Simulation summary

* Ge4SnSe2Te3 (space group R-3m): PET-OMat-S (machine-learned potential) average volume per atom 26 Å³ per atom
* TaMo₂C₂ (space group R3̄m, rhombohedral): SevenNet-l3i5 (machine-learned potential) average volume per atom 12 Å³ per atom
* HfSi₆C₃Ge₄ (space group Cm, monoclinic): SevenNet-0 (machine-learned potential) average volume per atom 15 Å³ per atom
* SnSi₂ (space group P6₄22, hexagonal): vdW-DF3-opt1 average volume per atom 21 Å³ per atom
* NiSeS (space group P2₁3, cubic): PET-OMat-S (machine-learned potential) average volume per atom 16 Å³ per atom
* Sr₄Pd₃Sn (space group Pmm2, orthorhombic): PET-OMat-S (machine-learned potential) average volume per atom 30 Å³ per atom
* TeS (space group P1, triclinic): PET-OMAD-S (machine-learned potential) average volume per atom 26 Å³ per atom
* Rb₂WClI₂Br₃ (space group Fmm2, orthorhombic), uniaxial [100] strain of +1%: PET-OMAD-S (machine-learned potential) average volume per atom 33 Å³ per atom
* Bi3SbSeTe5 (space group R3m): LDA average volume per atom 31 Å³ per atom
* BaAsO₃ (space group Fm3̄m, cubic): vdW-DF2 average volume per atom 15 Å³ per atom
* Ta₂Co₇ (space group C2/m, monoclinic): HSE (remark: doubtful) average volume per atom 13 Å³ per atom
* B2 PdAl (space group Pm-3m), +0.5% uniaxial strain along [111]: r²SCAN average volume per atom 14 Å³ per atom